{"compound": "BeEuHSb", "space_group": "P4/nmm", "method": "DFT-PBE", "formation energy per atom [eV atom⁻¹]": -0.46}
{"compound": "CsRbLiI3", "space_group": "Cmcm", "method": "DFT (r2SCAN)", "formation energy per atom [eV atom⁻¹]": -1.63}
{"compound": "As3Fe4Mn2", "space_group": "Amm2", "method": "DFT-PBE", "formation energy per atom [eV atom⁻¹]": -0.13}
{"compound": "InO9Ta3", "space_group": "P-1", "method": "DFT (r2SCAN)", "formation energy per atom [eV atom⁻¹]": -2.86}
{"compound": "NTc6", "space_group": "P-31m", "method": "DFT (r2SCAN)", "formation energy per atom [eV atom⁻¹]": -0.05}
{"compound": "As3Co2IrS3", "space_group": "P21", "method": "DFT (r2SCAN)", "formation energy per atom [eV atom⁻¹]": -0.54}
{"compound": "BaC2HgO6", "space_group": "R-3", "method": "r2SCAN+rVV10", "formation energy per atom [eV atom⁻¹]": -1.74}
{"compound": "MnO4P", "space_group": "C2221", "method": "r2SCAN+rVV10", "formation energy per atom [eV atom⁻¹]": -2.23}
{"compound": "FeO4P", "space_group": "Cc", "method": "r2SCAN+U", "formation energy per atom [eV atom⁻¹]": -2.17, "measured": "FeO4P (phase not stated): formation enthalpy = -1297.5 kJ/mol (298 K)"}
{"compound": "KFe2S4", "space_group": "I4/m", "method": "r2SCAN+rVV10", "formation energy per atom [eV atom⁻¹]": -0.71}
{"compound": "BeF5K3", "space_group": "I4/mcm", "method": "r2SCAN+rVV10", "formation energy per atom [eV atom⁻¹]": -3.28}
{"compound": "MgSnO3", "space_group": "R3c", "method": "DFT-PBE", "formation energy per atom [eV atom⁻¹]": -2.05}
{"compound": "ScZr2", "space_group": "I4/mmm", "method": "DFT-PBE", "formation energy per atom [eV atom⁻¹]": 0.04}
{"compound": "F17Mn6Rb5", "space_group": "Immm", "method": "r2SCAN+U", "formation energy per atom [eV atom⁻¹]": -2.99}
{"compound": "CCdN2", "space_group": "R3", "method": "r2SCAN+rVV10", "formation energy per atom [eV atom⁻¹]": 0.12}
{"compound": "Co2Li3NiO6", "space_group": "C2/m", "method": "r2SCAN+U", "formation energy per atom [eV atom⁻¹]": -1.63}
{"compound": "F8PdSn", "space_group": "Imm2", "method": "r2SCAN+rVV10", "formation energy per atom [eV atom⁻¹]": -2.00}
{"compound": "Cs2PbMnF6", "space_group": "Fm-3m", "method": "r2SCANh", "formation energy per atom [eV atom⁻¹]": -2.90}
{"compound": "Ca2Mn3O8", "space_group": "R-3m", "method": "r2SCAN+rVV10", "formation energy per atom [eV atom⁻¹]": -2.54}
{"compound": "K2NiF4-type CoF4K2", "method": "DFT (r2SCAN)", "formation energy per atom [eV atom⁻¹]": -2.72}
{"compound": "H6Li2Pt", "space_group": "Fm-3m", "method": "DFT (r2SCAN)", "formation energy per atom [eV atom⁻¹]": -0.42}
{"compound": "NbOsSi", "space_group": "P-62m", "system": "no spin", "method": "DFT-PBE", "formation energy per atom [eV atom⁻¹]": -0.55}
{"compound": "C2NbZr", "space_group": "R-3m", "method": "DFT-PBE", "formation energy per atom [eV atom⁻¹]": -0.72}
{"compound": "MnO4Pd", "space_group": "I41md", "method": "DFT (r2SCAN)", "formation energy per atom [eV atom⁻¹]": -1.20}